r2SCAN predicts that orthorhombic U2Tl2O7 (No. 74) has a net moment of 0.00 μB/atom.
r²SCAN+U+rVV10 predicts that monoclinic MnO5Se (No. 15) has a net moment of 0.00 μB/atom.
r2SCAN gives hexagonal W3TiLiSi8N16 (No. 194) a net moment of 0.00 μB/atom.
r2SCAN gives cubic InAgMg (No. 216) a net moment of 0.00 μB/atom.